Calculated properties

| Formula | Space group | Functional | Remark | Result | experiment |
|---|---|---|---|---|---|
| Sc8IrAl2 | Immm | r2SCAN | - | volume 22 Å³/atom | - |
| LiCrSnF6 | No. 149 | r²SCAN+U | - | mean Bader charge (Li) 0.92 e; mean Bader charge (Cr) 2.05 e; mean Bader charge (Sn) 1.73 e; mean Bader charge (F) -0.78 e | - |
| Sr2FeAl3O8 | No. 4 | r²SCAN+U shifted to the HSE06 gap | - | refractive index at long wavelengths 1.69; electronic permittivity 2.85; refractive index at 589 nm 1.71; birefringence at long wavelengths 0.016; birefringence at 589 nm 0.017; Abbe number 42 | - |
| Cs3Mg2PuBr9 | No. 164 | r²SCAN+rVV10 | - | volume 33 Å³/atom | - |
| SrMgAu4Al2 | R-3m | r2SCAN | - | unscreened plasma energy of free electrons 5.80 eV; least unscreened plasma energy over polarisations 3.56 eV; lowest plasmon 11.20 eV; plasmonic quality −ε1/ε2 at 633 nm 0.95; sunlight absorbed by an opaque piece 26 %; daylight through a 10 nm film 28 % | - |
| Co3Pt | I4/mmm | r2SCAN | - | plasma frequency 6.37 eV; rms Fermi velocity 4.89 ×10⁵ m/s; resistivity times mean free path 7.64 ×10⁻¹⁶ Ω m²; lowest plasma frequency 6.29 eV; highest plasma frequency 6.51 eV; resistivity times mean free path along best axis 7.59 ×10⁻¹⁶ Ω m² | - |
| CeNiNpO6 | No. 163 | r²SCAN+U | - | site moments (Ce) 0.06 μB; site moments (Ni) 1.67 μB; site moments (Np) -1.03 μB; site moments (O) 0.08 μB | - |
| AcMn2O6 | P-31m | r²SCAN+U | - | site moments (Mn) 2.47 μB; site moments (O) -0.11 μB | - |
| fergusonite terbium niobate | - | r2SCAN | - | bulk modulus 153 GPa | - |
| Y3CoAg | P-1 | r2SCAN | - | nearest neighbours (Co–Co) 2.23 Å; nearest neighbours (Y–Co) 2.76 Å; nearest neighbours (Ag–Ag) 2.80 Å | - |
| NiMn5S8 | No. 216 | r2SCAN | - | field gradient Vzz (Ni) 0.00 ×10²¹ V/m² | - |
| B2 CoBe | - | r2SCAN | - | mean Bader basin volume (Co) 15.2 Å³; mean Bader basin volume (Be) 1.9 Å³ | - |
| calcium orthostannate | No. 64 | r2SCAN | - | hole mass (along a) 2.5 m_e; hole mass (along c) 3.7 m_e; hole mass (along b) 9.9 m_e | - |
| PtCu2Au5 | Pbam | r2SCAN | - | field gradient Vzz (Cu) 0.69 ×10²¹ V/m²; field gradient's asymmetry (Cu) 0.39; quadrupole coupling size (Cu) 3.66 MHz; highest NQR line (Cu) 1.88 MHz | - |
| arsenic triiodide | No. 148 | HSE06 | - | calculated least direct gap 2.88 eV; calculated band gap with spin-orbit coupling 2.45 eV; calculated least direct gap with spin-orbit coupling 2.63 eV | band gap = 2.08 eV (293 K, indirect, optical absorption) |
| Tl3U3NpS8 | No. 166 | r²SCAN+rVV10 | - | field gradient Vzz (Tl) -5.35 ×10²¹ V/m²; field gradient's asymmetry (Tl) 0.27 | - |
| Sr5SiSb2 | No. 62 | r²SCAN+rVV10 | - | elastic constant (C11) 43.6 GPa; elastic constant (C12) 21.7 GPa; elastic constant (C13) 10.9 GPa; elastic constant (C22) 70.5 GPa; elastic constant (C23) 26.3 GPa; elastic constant (C33) 54.7 GPa | - |
| Y3Pd2In | No. 123 | r2SCAN | - | nearest neighbours (Y–Pd) 3.01 Å; nearest neighbours (Y–In) 3.28 Å | - |
| CaYAuTe2Se | No. 63 | r²SCAN+rVV10 | - | formation energy -1.4 eV/atom | - |
| Ba2Nd2Co4O11 | No. 10 | HSE06 | 4f levels left out | calculated band gap 0.0 eV | - |
| MnPd3Al2 | No. 123 | r2SCAN | - | bulk modulus 153 GPa | - |
| Y8PtCu2 | No. 12 | r2SCAN | - | volume 26 Å³/atom | - |
| FrTlS | No. 62 | HSE06 | - | calculated least direct gap 2.35 eV; calculated band gap with spin-orbit coupling 2.18 eV; calculated least direct gap with spin-orbit coupling 2.30 eV | - |
| Cs4SmTb3Se8 | No. 166 | r²SCAN+rVV10 shifted to the HSE06 gap | 4f levels left out | calculated onset above band gap 0.64 eV; onset of direct absorption at 10 per μm 3.30 eV; direct absorption at 589 nm 0.00 per μm; efficiency of an ideal solar cell 0.5 μm thick by direct absorption 2.4 % | - |